We ran MACE-MPA-0 (machine-learned potential) on K3CdH5 (I4/mcm) and found that its bulk modulus is 23 GPa.
We ran PBEsol on Eu2Rh4AsP3 (Amm2) and found that its bulk modulus is 144 GPa.
We ran PBEsol on Sr2Au3Si (Pmm2) and found that its bulk modulus is 63 GPa.
When Ni2CuAl (I4/mmm) is calculated with PET-OMat-S (machine-learned potential), the bulk modulus is 167 GPa.
When Y2VPO8 (I-4m2) is calculated with PET-OMAD-S (machine-learned potential), the bulk modulus is 134 GPa.
We ran PET-OMat-S (machine-learned potential) on Pb3As4 (P-43m) and found that its bulk modulus is 24 GPa.
When BaSrAuP (F-43m) is calculated with HSE06, the bulk modulus is 43 GPa.
We ran PBEsol on In2Ga2NAs3 (Cm) and found that its bulk modulus is 73 GPa.
We ran PBEsol on Hf4CN3 (P-3m1) and found that its bulk modulus is 266 GPa.
We ran PET-OMat-S (machine-learned potential) on WNb2AlC2 (P3m1) and found that its bulk modulus is 203 GPa.
When LaY3 (P-6m2) is calculated with HSE06, the bulk modulus is 37 GPa.
When MoNbRuCu (P2/m) is calculated with MACE-MPA-0 (machine-learned potential), the bulk modulus is 226 GPa.